Simulation summary

formula & space group & case & functional & result \\
\hline
tetragonal NiSc$_2$Ba$_2$O$_6$ & I4mm & - & PBE+U & unit cell dimension a 4.028 Å; unit-cell parameter c 21.35 Å \\
rhombohedral HfFe$_2$BaO$_6$ & R3 & -2% biaxial strain in the (10-10) plane & PBE & net magnetization 0.0 μ_B/atom \\